DFT results

Calculations on CrPS4 [C2/m] with DFT-LDA (remark: doubtful) yield a directionally averaged hole effective mass (harmonic mean) of 0.992 m₀.
Calculations on the neutral point defect Cᵢ in ordered Hf₀.₅Zr₀.₅N [R3̄m, No. 166] (28-atom supercell, referenced to the pure elements) with DFT (PBEsol) yield an energy of formation of 4.34 eV.
Calculations on WNb₅Ta₂C₂N₆ [I4mm, No. 107] with revTPSS yield a near-Fermi-level density of states (DOS, window half-width ≈ 0.4 eV) of 0.414 states/eV per atom.
With HSE06@PBE, we obtain for the (10-10) surface of Pb3SeTe2 [P-3m1] (11.8 Å film) a CBM depth below vacuum of 3.98 eV.
Calculations on the hafnium tin selenide HfSnSe₄ [C2, No. 5] with DFT (PBE) (remark: doubtful) yield a directionally averaged hole effective mass (harmonic mean) of 0.640 m₀.
Calculations on the point defect S_N (site 2 of 2) in δ-molybdenum mononitride [P6₃mc, No. 186] (1 of 16 replaced) with r2SCAN meta-GGA (remark: doubtful: the average over energy may be far from the value at the Fermi level itself, and can even change the other way) yield a near-Fermi-level density of states (DOS, window half-width ≈ 0.4 eV) of 0.396 states/eV per atom.
With r2SCAN0, we obtain for the point defect Zn_Ga (site 1 of 3) in ordered In₀.₂₅Ga₀.₇₅S [P3m1, No. 156] (1 of 12 replaced) a calculated gap between the highest occupied and lowest unoccupied levels of 0.000 eV.
Calculations on the tantalum hafnium selenide TaHfSe₄ [P2/m, No. 10] with PET-OMat-S (machine-learned potential) (remark: doubtful: it includes the strain energy of another functional's geometry) yield an E_form of -1.02 eV/atom.
With DFT (PBE), we obtain for a (112̄0) slab of iron palladium (FePd) [R3̄m, No. 166] (film thickness 9.5 Å) an avg. NN distance r_NN of 2.577 Å, a vertical distance between the film's topmost and bottommost nuclei of 8.154 Å and a min. internuclear distance of 2.444 Å.
With DFT (PBEsol), we obtain for a (001) slab of palladium (Pd) [Fd3̄m, No. 227] (film thickness 4.8 Å) a surface energy σ of 1.77 J/m². Experiment gives Pd (fcc, Fm-3m) a mean surface energy of 2.1 J/m².
Calculations on an intermetallic Ni₃Sn₄(001) slab [C2/m, No. 12] (film thickness 14.9 Å) with DFT-LDA yield a surface energy σ of 1.17 J/m².
With PET-MAD-S 1.6 (machine-learned potential), we obtain for intermetallic Pt₂AgZn [P4/mmm, No. 123] a cell volume per atom of 15.2 Å³ per atom.